With r²SCAN ΔSCF on r²SCAN+rVV10 geometries, we obtain for a surface Hf atom (bonded to 5 O and N, and to O of the adsorbate; 1.2 Å below the adsorbate-free surface's top heavy atom; one of 2 alike) beside reacted HCOOH (split into CHO2 (on Hf) and H (on N)) on monoclinic HfO2(001) after amination, with bridge-bonded NH2 at 3.8 nm⁻² and bridge-bonded OH at 3.8 nm⁻² (areal coverage of 0.95 per square nanometer) (remark: its lab check passed, but had no case like this; the surface is metastable, as it has a lower form; its calibration, in a metal, may not carry over; other products may be lower; less sure for a transition metal in a compound) a Hf 4f7/2 core-level binding energy (CLBE, from the surface's pre-adsorption vacuum level, aligned to one measured peak) of 20.78 eV.